We ran PET-OMat-S (machine-learned potential) on In2Ga2N3As (Cm) and found that its Debye temperature Θ$_{D}$ from the average sound velocity is 350.4 K.

We ran r2SCAN on Pt$_{5}$Al$_{3}$ (#65) and found that its Debye temperature Θ$_{D}$ from the average sound velocity is 319.7 K.